First-principles data

compound, case, theory, remark, result
a-InZnO (In:Zn = 1:3), "Zn atom (bonded to 4 O at 1.88 to 2.04 Å), quenched structure 6, no defects", r2SCAN, such values missed their lab check; a learned potential made the glass, C_Q (e²qQ/h) of ⁶⁷Zn 16.6 MHz; asymmetry η_Q of the quadrupole coupling tensor 0.84
a-InZnO (In:Zn = 1:2), "Zn atom (bonded to 4 O; 3.90 Å from the defect) at an O vacancy with two H 4.3 Å away (charge 0; as two H on metals; the missing O was bonded to 4 In; the metals nearest to the vacant site are In at 2.2 Å, In at 2.7 Å, In at 2.7 Å, In at 2.9 Å and Zn at 3.0 Å)", HSE06 on r²SCAN geometries, such values missed their lab check; a learned potential made the glass; includes a lasting rearrangement of the glass, C_Q (e²qQ/h) of ⁶⁷Zn 12.3 MHz
a-GaZnO (Ga:Zn = 1:1), "Zn atom (bonded to 4 O; 3.51 Å from the defect) at interstitial H (charge -1; as H on metal; nearest metals Ga at 1.6 Å, Zn at 2.2 Å, Ga at 2.5 Å, Zn at 2.9 Å and Zn at 3.0 Å)", HSE06 on r²SCAN geometries, such values missed their lab check; a learned potential made the glass; usually not the lowest form at this charge, C_Q (e²qQ/h) of ⁶⁷Zn -31.3 MHz
amorphous Ga-Zn oxide (Ga:Zn = 1:2), "Zn atom (bonded to 4 O at 1.93 to 2.08 Å), defect-free, quenched sample 5", HSE06 on r²SCAN geometries, such values missed their lab check; a learned potential made the glass, C_Q (e²qQ/h) of ⁶⁷Zn 26.0 MHz
a-InZnO (In:Zn = 1:5), "Zn atom (bonded to 4 O at 1.93 to 2.01 Å) (the lower in coupling of 2 such), quenched structure 4, no defects", HSE06 on r²SCAN geometries, such values missed their lab check; a learned potential made the glass, C_Q (e²qQ/h) of ⁶⁷Zn -11.3 MHz
a-GaZnO (Ga:Zn = 1:5), "Zn atom (bonded to 5 O at 2.00 to 2.21 Å), quenched structure 3, no defects", HSE06 on r²SCAN geometries, such values missed their lab check; a learned potential made the glass, C_Q (e²qQ/h) of ⁶⁷Zn 16.6 MHz